B2GP-PLYP-D3(BJ)//ωB97X-D3(BJ) predicts that the gas-phase electron-impact dissociative ionization e + InF2(OH) → InF(OH)⁺ + F + 2e (remark: not checked against measurements) has a 0 K thermochemical limit for the reaction of 12.76 eV. LAK + Boltzmann transport with a constant relaxation time predicts that beta-LiSn in I41/amd (r2SCAN structure) (remark: the same calculation in r2SCAN missed its lab check on Hall coefficients for a constant mean free path) has a low-field Hall coefficient R0 for H ∥ a at T = 295 K of 7.65 ×10⁻¹⁰ m³/C, a low-field ordinary Hall coefficient RH at 295 K for B ∥ c of 3.06 ×10⁻¹⁰ m³/C and an orientationally averaged weak-field ordinary Hall coefficient at 295 K of 6.12 ×10⁻¹⁰ m³/C. scalar-relativistic Hartree-Fock predicts that a two-atom system of uncharged Mo and W in free space (lowest electronic state found, relative to the separated-atom limit) (remark: not checked against measurements; lacks spin-orbit coupling, which matters here) has an interatomic potential at 1.8 Å of 5.139 eV and an interatomic potential at 2 Å of 2.554 eV. ωB97X-D3(BJ) gives gaseous AlF2Cl (name: chlorodifluoroaluminium) a distance from central Al to ligand F of 1.637 Å, a distance between the aluminum and chlorine atoms of 2.061 Å, a θ(Cl–Al–F) of 120 ° and a F–Al–F valence angle of 119 °.